Simulation summary

formula & symmetry & method & result \\
\hline
Sc₄TeSe₂ & Cmcm & r2SCAN+rVV10 & rigidity modulus 33 GPa; E-modulus 86 GPa \\
Ru₂LaSi₂ & I4/mmm & r2SCAN meta-GGA & average energy of a set of vacancies 3.03 eV \\